| Formula | Space group | measured | Method | Result |
|---|---|---|---|---|
| YScIn₆ | P4/mmm, No. 123 | - | r2SCAN meta-GGA | resistivity ρ_a at T = 300 K 15 uOhm cm; electrical resistivity along the c axis at 300 K 16 uOhm cm |
| Sc3As2Te | P63/mmc | - | PBEsol+SOC | resistivity ρ_a at T = 300 K 14 uOhm cm; electrical resistivity along the c axis at 300 K 410 uOhm cm |
| Zr₅Ir₃ | P6₃/mcm, No. 193 | - | r2SCAN meta-GGA | resistivity ρ_a at T = 300 K 210 uOhm cm; electrical resistivity along the c axis at 300 K 62 uOhm cm |
| Fe₃Al | Immm, No. 71 | Fe3Al (Fm-3m): resistivity = 80 μΩ cm | DFT (PBEsol) | resistivity ρ_a at T = 300 K 22 uOhm cm; ρ (I ∥ b) at 300 K 25 uOhm cm; electrical resistivity along the c axis at 300 K 28 uOhm cm |
| Ti₅CN₄ | R3̄m, No. 166 | - | r2SCAN meta-GGA | resistivity ρ_a at T = 300 K 19 uOhm cm; electrical resistivity along the c axis at 300 K 20 uOhm cm |
| EuMgPd | Pnma, No. 62 | - | DFT (PBEsol) | resistivity ρ_a at T = 300 K 16 uOhm cm; ρ (I ∥ b) at 300 K 14 uOhm cm; electrical resistivity along the c axis at 300 K 24 uOhm cm |
| Zr₃AlO | Cmcm, No. 63 | - | r2SCAN meta-GGA | resistivity ρ_a at T = 300 K 20 uOhm cm; ρ (I ∥ b) at 300 K 130 uOhm cm; electrical resistivity along the c axis at 300 K 50 uOhm cm |
| VSiAs | P4/nmm, No. 129 | - | r2SCAN meta-GGA | resistivity ρ_a at T = 300 K 25 uOhm cm; electrical resistivity along the c axis at 300 K 38 uOhm cm |
| Ir₂ZrIn | I4/mmm, No. 139 | - | PBEsol+SOC | resistivity ρ_a at T = 300 K 40 uOhm cm; electrical resistivity along the c axis at 300 K 3.8 uOhm cm |
| Y4CN | Imma | - | r2SCAN meta-GGA | resistivity ρ_a at T = 300 K 56 uOhm cm; ρ (I ∥ b) at 300 K 51 uOhm cm; electrical resistivity along the c axis at 300 K 54 uOhm cm |
| NiAs-type ScTe | P6₃/mmc, No. 194 | - | r2SCAN meta-GGA | resistivity ρ_a at T = 300 K 61 uOhm cm; electrical resistivity along the c axis at 300 K 28 uOhm cm |
| HfTa₂ | P6₃/mmc, No. 194 | - | PBEsol+SOC | resistivity ρ_a at T = 300 K 88 uOhm cm; electrical resistivity along the c axis at 300 K 150 uOhm cm |